Simulation summary

Compound	Symmetry	System	Method	Remark	Result
sapphire (aluminium oxide)	-	point defect Pt_{Al}, charge -1, spin 1, about C3 symmetry, nucleus: O with 4 Al at 1.81 to 2.01 Å, 4.23 Å from the atom with the most spin, mean of 3 alike	HSE06 hybrid DFT	-	oxygen-17 hyperfine interaction tensor eigenvalue closest to zero -1.92 MHz; intermediate-magnitude principal value of the ¹⁷O hyperfine tensor -2.01 MHz; ¹⁷O A-tensor eigenvalue of largest magnitude -3.30 MHz; core-polarisation term of the isotropic ¹⁷O HFCC 0.25 MHz
a-SiO₂ surface at a coverage of 4.1 OH/nm²	-	band of the antisymmetric C-H stretch of CH2 bonded to two C (mixed with the antisymmetric C-H stretch of CH2 bonded to C and Si; one mode per cell) at the reacting site before the step O-H* + O-Si(nPr)Cl2* → (O)2Si(nPr)Cl* + HCl (earlier: Si(nPr)Cl3 binds at O-H and loses Cl as HCl), 1.5 nm² cell	r2SCAN+rVV10	not checked against measurements; one small patch, and a learned potential made the glass	IR intensity per cell with the field normal to the surface 4.9 km/mol
amorphous In-Ga-Zn oxide (In:Ga:Zn = 2:3:1)	-	In atom (neighbours O at 2.09, 2.10, 2.10 and 2.25 Å; nearest metal Ga at 3.21 Å; 2.03 Å from the defect) with the most spin in its sphere at an O vacancy with one H 3.3 Å away (charge 0; as H on metal; the missing O was bonded to 2 In, 1 Ga and 1 Zn; the metals nearest to the vacant site are In at 1.9 Å, In at 2.0 Å, In at 2.6 Å, In at 2.8 Å and Ga at 3.4 Å)	LAK on r2SCAN geometries	not checked against measurements; a learned potential made the glass; the isotropic part lacks core polarization; this form is never the stable one in HSE06	¹¹⁵In isotropic hyperfine coupling constant 1905 MHz; smallest-magnitude eigenvalue of the In-115 hyperfine matrix 1851 MHz; ¹¹⁵In A-tensor principal value (middle by absolute value) 1855 MHz; principal ¹¹⁵In hyperfine coupling constant of greatest magnitude 2008 MHz
indium gallium oxide (amorphous, 1 In per 1 Ga)	-	O atom (bonded to 3 In; 3.35 Å from the defect) at interstitial H (charge +1; as a hydroxyl; nearest metals In at 2.6 Å, In at 2.6 Å, In at 3.0 Å, In at 3.4 Å and In at 3.4 Å)	LAK on r2SCAN geometries	such values missed their lab check; a learned potential made the glass	¹⁷O QCC (C_Q) 4.97 MHz
monoclinic zirconium oxide	P2₁/c	nearest-neighbor C_{O}–Si_{Zr} pair, charge +3, spin 1/2, on the O site with 3 Zr at a mean 2.09 Å, about C1 symmetry, nucleus: C with 2 O at 1.33 to 1.37 Å, 1 Si at 1.85 Å and 1 Zr at 2.73 Å, part of the defect and with the most spin	PBEsol on HSE06 geometries	-	isotropic ¹³C hyperfine coupling constant 74.9 MHz; ¹³C anisotropic hyperfine parameter b (A∥ = a + 2b) 45.3 MHz; Voronoi atomic spin population ρ 0.478 electrons
wurtzite beryllia	P6₃mc	point defect B_{Be}, net spin 0 μB at charge -3 and 1 μB at charge -4, in a metastable form at charge -3	HISS	the same atoms are lower as another defect; an unsure charge correction; such values missed their lab check	E_rel (q = -3, from the q = -4 geometry) 1.70 eV; Huang–Rhys factor in charge state -3, starting from the geometry of charge state -4 23; effective vibrational energy ħΩ of the charge -3 state along the -3/-4 configuration coordinate 67 meV; E_rel (q = -4, from the q = -3 geometry) 1.97 eV; Huang–Rhys factor in charge state -4, starting from the geometry of charge state -3 26; effective vibrational energy ħΩ of the charge -4 state along the -3/-4 configuration coordinate 70 meV
dissociation of adsorbed SiBr₃ into adsorbed SiBr₂ and Br on Mo/Si-terminated tetragonal MoSi₂(110)	-	-	rev-vdW-DF2	-	length of the breaking Si-Br bond in the transition state 3.87 Å; imaginary frequency of the transition state (magnitude, rigid slab) 10 cm^-1; total net Bader charge of the adsorbed species in the TS geometry -0.72 e; E_ZPE(TS) − E_ZPE(IS) 0.00 eV
AlSb	F-43m	in tension along [111], other stresses relaxed	r2SCAN meta-GGA	on a k-mesh that may miss the band edges	calculated band gap at 12.5% tensile strain 0.42 eV; calculated band gap at 15% tensile strain 0.20 eV; calculated band gap at 17.5% tensile strain 0.00 eV; calculated band gap at 20% tensile strain 0.12 eV
a 5-atom Au cluster on hydroxylated monoclinic HfO2(-111), with 2.3 terminal OH and 2.3 bridging OH per nm²	-	unreacted with the surface	r2SCAN+rVV10	this method missed its lab check	flat-lying to heaped or upright conversion energy 0.09 eV
a-InGaZnO (In:Ga:Zn = 5:1:6)	-	O atom (bonded to 2 In and 2 Zn; 3.86 Å from the defect) at an O vacancy with one H 2.4 Å away (charge -1; as H on metal; the missing O was bonded to 1 In and 2 Zn; the metals nearest to the vacant site are Zn at 1.5 Å, Zn at 1.6 Å, In at 2.4 Å, Zn at 2.8 Å and Zn at 2.9 Å)	r2SCAN meta-GGA	such values missed their lab check; a learned potential made the glass; it may ionize in a larger cell; metals trap two of the electrons, and in HSE06 such forms are almost never as stable as charge +1	¹⁷O QCC (C_Q) 6.21 MHz; quadrupolar asymmetry parameter ηQ 0.11
solid Fe(C5H7O3)3 (C5H7O3 has SMILES COC(=O)C=C(C)[O-])	-	molecular crystal, space group P-1, 2 formula units per primitive cell, hypothetical packing copied from the Al analogue	rev-vdW-DF2	this method missed its lab check on differences between like compounds; melting and decomposition are ignored; this method overstates metal-organics' vapor pressures, on average over tenfold; this functional's sublimation energies depend on the pseudopotentials	log10 vapour pressure (Pa) at 25 °C -4.5; log10 vapour pressure (Pa) at 100 °C 0.3; log10 vapour pressure (Pa) at 150 °C 2.5; log10 vapour pressure (Pa) at 200 °C 4.3; equilibrium sublimation temperature at p = 1 Torr 414 K
amorphous In-Ga-Zn oxide (In:Ga:Zn = 10:1:1)	-	O atom (bonded to 4 In; 3.33 Å from the defect) at an O vacancy holding one H (charge +1; as H on metal; the missing O was bonded to 3 In and 1 Ga; nearest metals Ga at 1.8 Å, In at 2.2 Å, In at 2.5 Å, In at 2.8 Å and In at 3.6 Å)	LAK on r2SCAN geometries	such values missed their lab check; a learned potential made the glass; the structure isn't a minimum in HSE06	¹⁷O QCC (C_Q) -0.67 MHz
Sc(cyclo[CCHCHCHCH]) adsorbed on Al/Sc-terminated Al3Sc(111) precovered with 6.9 Sc per nm²	-	1.16 nm² cell	rev-vdW-DF2	this method missed its lab check on clean surfaces	formation energy w.r.t. Sc(s) + CH₄(g) + H₂(g) 3.07 eV; ΔE_ads relative to the clean surface (positive = weaker adsorption) -1.05 eV
gas-phase abstraction by CH₃ from Ir(N,N'-dimethylacetamidinate)(CO)₂, giving Ir(CH₃NC(CH₂)NCH₃)(CO)₂ + CH₄	-	Me-amd: N,N'-dimethylacetamidinate	ωB97M-V//ωB97X-D3(BJ)	this method missed its lab check on transition metals' reaction enthalpies	molar reaction enthalpy ΔrH at T = 298 K -35.9 kJ mol⁻¹; Gibbs free energy of the products relative to the reactants at 100 °C and 1 bar -31.9 kJ mol⁻¹; Gibbs free energy of the products relative to the reactants at 200 °C and 1 bar -31.1 kJ mol⁻¹; Gibbs free energy of the products relative to the reactants at 300 °C and 1 bar -30.4 kJ mol⁻¹; Gibbs free energy of the products relative to the reactants at 400 °C and 1 bar -29.6 kJ mol⁻¹
a-InGaZnO (In:Ga:Zn = 3:1:1)	-	O atom (of a hydroxyl; neighbours Ga at 1.88 Å (which has 4 O), Ga at 2.02 Å (5 O); H at 0.975 Å; 0.97 Å from the defect) at interstitial H (charge -1; as a hydroxyl; nearest metals Ga at 2.4 Å, Ga at 2.4 Å, In at 3.0 Å, In at 3.0 Å and Zn at 3.3 Å)	LAK ΔSCF on r2SCAN geometries	a learned potential made the glass; metals trap two of the electrons, and in HSE06 such forms are almost never as stable as charge +1; includes a lasting rearrangement of the glass; without the cell's charged background, about 0.2 eV higher per unit of positive charge	O 1s core-level binding energy shift relative to the O average in the defect-free film 1.29 eV
wurtzite ZnO co-doped with Na (8.33% of cation sites) and Sc (8.33% of cation sites)	-	stress-free, one quasi-random Zn40Na4Sc4O48 cell, single domain	r2SCAN meta-GGA	not checked against measurements	33 component of the piezoelectric stress tensor e 1.39 C m⁻²; 31 component of the piezoelectric stress tensor e -0.59 C m⁻²; 15 component of the piezoelectric stress tensor e -0.43 C m⁻²; effective thin-film piezoelectric coefficient e31,f -1.45 C m⁻²
A-type lanthanum(III) oxide	-	point defect Ge_{La}, net spin 1 μB at charge 0 and 0 μB at charge -1, in a metastable form at charge -1	HSE06 hybrid DFT	one charge is never the lowest (negative U); one vibration describes it poorly; the host also self-traps holes; such barriers missed their lab check, and real ones can be far lower	classical barrier for hole capture at charge state -1 (configuration-coordinate diagram) 0.43 eV; hole capture barrier from Marcus theory (initial charge state -1) 0.17 eV
Al vacancy in the near-interface region of SiO₂ on polar-face Al₀.₂₅Ga₀.₇₅N	-	3.1 Å into the Al0.25Ga0.75N from interface 1, the metal face, (0001), of Al0.25Ga0.75N against SiO2, at a site bonded to 4 N, Fermi level at the VBM of Al0.25Ga0.75N, against fcc Al	HSE06 hybrid DFT	one site in one model; includes a wider rearrangement of the stack; not converged with the cell's size; a hybrid's energy for a metal is a doubtful reference; not checked against measurements	E^f (q = -3) 14.33 eV
pristine CoSi₂(111) terminated by a complete Si–Co–Si triple layer	-	Cl atom (in Cl3Nb; bonded to Nb) of reacted NbCl5 (split into Cl3Nb (on Co and Si) and 2 × Cl (on Si)), coverage 0.91 per nm²	PBEsol ΔSCF on r2SCAN+rVV10 geometries	not checked against measurements; other products may be lower	ΔEB(Cl 2p3/2) + Φ(adsorbate-free surface), relative to the average over 5 Cl bonded to Nb in gaseous NbCl₅ -2.87 eV
clean Mo(110)	-	band of the symmetric N-H stretch of NH2 bonded to Mo and N (one mode per cell) at the reacting site after the step N2H4 → NHNH2* + H* (N2H4 dissociates at a bond to H), 1.1 nm² cell	rev-vdW-DF2	the product may have lower forms	d_avg of the bonds involved in the stretching mode 1.031 Å
wurtzite aluminium nitride	P6₃mc	nearest-neighbor Ge_{Al}–Nᵢ pair, charge -1, spin 1/2, about Cs symmetry, nucleus: N with 4 Al at 1.87 to 1.90 Å, 3.24 Å from the atom with the most spin	HSE06 hybrid DFT	this charge is never the stable one	atomic p spin population ρp (PAW sphere) 0.012 electrons
monoclinic (P21/c) HfO2 with Al on 6.25% of the cation sites and Ta on 6.25% of the cation sites	-	clamped to the polar phase's (001) plane at -2% biaxial strain, in its own lowest orientation, one quasi-random Hf28Al2Ta2O64 cell	r2SCAN meta-GGA	not checked against measurements	energy difference from the polar Pca2_1 film, E − E_film(Pca2_1) -53.0 meV per formula unit
O vacancy with added H near the interface of SiO2 on the polar faces of 4H-SiC (model 3)	-	0.8 Å into the amorphous SiO2 from interface 1, the Si face, (0001), of 4H-SiC against SiO2	HISS	one site in one model; the passivant doesn't stay bonded at the defect; not checked against measurements	H binding energy at fixed charge state q = +2 (free-atom reference, positive = bound) 2.43 eV
tantalum mononitride (TaN)	Fm3̄m	unsupported 1.76-nm-thick nanosheet with (100) faces, made, 8 atomic layers, 300 K, current along [001]	PBEsol on rescaled r2SCAN geometries	not checked against measurements	ballistic conductance normalised to width 23.3 G₀/nm; Sharvin conductance per unit area 1.03 ×10¹⁵ S/m²; conductance per unit cross section relative to bulk in the ballistic limit 0.688; conductivity relative to bulk at the same constant relaxation time 0.529